DFT results

PET-OMAD-S (machine-learned potential) run on triclinic Y2Ga2AlInN6 in No. 1, -1.5% uniaxial strain along [001] finished: cell volume per atom = 14 Å³ per atom